Computed values

formula; symmetry; case; theory; surface formation energy [J/m²]
lead zinc sulfide (PbZnS₂); #160; (112̄0) surface plane, d_slab = 7.8 Å; DFT (PBEsol); 0.31